Simulation summary

compound & symmetry & case & theory & remark & result \\
\hline
Li₂BaGeO₄ & I4̄2m & - & DFT (PBEsol) & - & lowest zone-center optical phonon frequency (negative if imaginary) 132.6 cm⁻¹ \\
La2Au3Al4Ge & P-4m2 & neutral La interstitial, 30-atom cell, from the pure elements & optB88-vdW & doubtful: it includes the strain energy of another functional's geometry & formation energy 4.3 eV \\